We ran r²SCAN on Ac2(CN2)Se2 (C2/m) and found that its EFG V_zz (Ac) is 9.70 ×10²¹ V/m², its Ac-site field-gradient asymmetry parameter is 0.72, its EFG V_zz (C) is -4.26 ×10²¹ V/m², its C-site field-gradient asymmetry parameter is 0.04, its EFG V_zz (N) is 1.27 ×10²¹ V/m² and its N-site field-gradient asymmetry parameter is 0.27.
We ran r²SCAN on Ra3Ca2Si2N6 (C2/c) and found that its EFG V_zz (Ca) is 5.85 ×10²¹ V/m², its Ca-site field-gradient asymmetry parameter is 0.48, its absolute value of the nuclear quadrupole coupling constant of calcium is 5.77 MHz, its highest-frequency Ca NQR line is 1.21 MHz, its EFG V_zz (Si) is 2.79 ×10²¹ V/m² and its Si-site field-gradient asymmetry parameter is 0.30.
We ran r2SCAN+rVV10 on Ca3ZnP (Pnma) and found that its EFG V_zz (Zn) is -1.73 ×10²¹ V/m², its Zn-site field-gradient asymmetry parameter is 0.83, its absolute value of the nuclear quadrupole coupling constant of zinc is 5.10 MHz, its highest-frequency Zn NQR line is 1.39 MHz, its EFG V_zz (P) is -1.40 ×10²¹ V/m² and its P-site field-gradient asymmetry parameter is 0.40.
We ran r²SCAN on VRhPtZn (P4mm) and found that its EFG V_zz (V) is 0.70 ×10²¹ V/m², its V-site field-gradient asymmetry parameter is 0.00, its absolute value of the nuclear quadrupole coupling constant of vanadium is 0.881 MHz, its highest-frequency V NQR line is 0.189 MHz, its EFG V_zz (Rh) is 5.32 ×10²¹ V/m² and its Rh-site field-gradient asymmetry parameter is 0.00.